First-principles data

Formula & Space group & Theory & Result \\
\hline
orthorhombic EuH2 (europium hydride) & Pnma, No. 62 & r2SCAN & average Bader volume of Eu 19.8 Å^3; average Bader volume of H 10.1 Å^3 \\
SrHg4F10 & I4/m & r2SCAN & average QTAIM charge of Sr 1.72 e; average QTAIM charge of Hg 1.37 e; average QTAIM charge of F -0.72 e \\
Zr5Ru4Ir & P4/mmm & r2SCAN & ε1 at 633 nm 2.1; imaginary part of the dielectric function at 633 nm 20 \\
orthorhombic Y-Ni-Ag compound Y2Ni2Ag & Cmmm, No. 65 & r2SCAN & silver electric field gradient (Vzz) -10.8 ×10²¹ V/m²; (Vxx − Vyy)/Vzz at the Ag site 0.30 \\
tetragonal Fe-Co-Ni compound Fe2Co5Ni & I4/mmm, No. 139 & r2SCAN & mean interband ε″ (800–2500 nm) 33 \\
monoclinic C5H6LiN3O3 & P21/c, No. 14 & r2SCAN+rVV10 & ratio of bulk modulus to shear modulus 1.89; longitudinal wave velocity 4.90 km s⁻¹; sound velocity vT (shear mode) 2.73 km s⁻¹; average elastic wave velocity vm 3.04 km s⁻¹; Debye temp. 442 K; minimum lattice contribution to the thermal conductivity 1.4 W m-1 K-1 \\
monoclinic C13H8Cu2N3O4 & Cc, No. 9 & r2SCAN+rVV10 shifted to the HSE06 gap & refractive index n (λ → ∞) 1.78; ε∞ 3.17; refractive index at a wavelength of 589 nm 1.82; birefringence in the long-wavelength limit 0.091; birefringence at 589 nm 0.095; V-number 24 \\
tetragonal LaRhPdGe2 (lanthanum rhodium palladium germanide) & P4/nmm, No. 129 & r2SCAN & palladium electric field gradient (Vzz) 4.62 ×10²¹ V/m²; (Vxx − Vyy)/Vzz at the Pd site 0.00; size of the Pd NMR quadrupolar coupling CQ 73.7 MHz; frequency of the uppermost Pd NQR line 22.1 MHz \\
monoclinic La4BCl4 & C2/m, No. 12 & r2SCAN+rVV10 & reflectance at 450 nm 25 %; reflectance at 550 nm 30 %; reflectance at 633 nm 29 %; reflectance at 650 nm 29 % \\
tetragonal Zn2NaBO4 & I-42m, No. 121 & r2SCAN & mh* (ab plane) 2.2 m_0; c-axis hole effective mass 1.5 m_0 \\
hexagonal Ti6Ga2As (titanium gallium arsenide) & P-62m, No. 189 & r2SCAN & interband part of Im ε(ω) at a photon energy of 0.5 eV 51; interband part of Im ε(ω) at a photon energy of 0.75 eV 26; interband part of Im ε(ω) at a photon energy of 1 eV 40; interband part of Im ε(ω) at a photon energy of 1.25 eV 27; interband part of Im ε(ω) at a photon energy of 1.5 eV 33; interband part of Im ε(ω) at a photon energy of 2 eV 16 \\
monoclinic Y3GeTe2 & C2/m, No. 12 & r2SCAN+rVV10 & spectral width of the indefinite-permittivity range 0.00 eV; mean interband ε″ (800–2500 nm) 1.5 \\
tetragonal Y-Sc-Pd compound YSc3Pd4 & P4/mmm, No. 123 & r2SCAN & maximum ρλ over the transport axes 9.07 ×10⁻¹⁶ Ω m² \\
Y2Pd3Al9 & C2/c & r2SCAN & yttrium 4d occupation number per atom 2.5; band center ε_4d − EF of occupied Y states -2.85 eV; palladium 4d occupation number per atom 9.3; band center ε_4d − EF of occupied Pd states -4.99 eV; aluminum 3p occupation number per atom 2.1; band center ε_3p − EF of occupied Al states -4.25 eV \\
monoclinic K4Ba2SnP4 (potassium barium tin phosphide) & Cc, No. 9 & r2SCAN+rVV10 & effective hole mass along a direction tilted 25° from the normal to the a–b plane 1.6 m_0; hole mass along an axis tilted 11° from [10−1] 6.2 m_0; m*h,b 7.7 m_0 \\
HNO3 & P21/c & r2SCAN+rVV10 shifted to the HSE06 gap & refractive index at 589 nm normal to the bc plane 1.55; refractive index nc at 589 nm 1.63; refractive index at 589 nm for light polarized along b 1.72 \\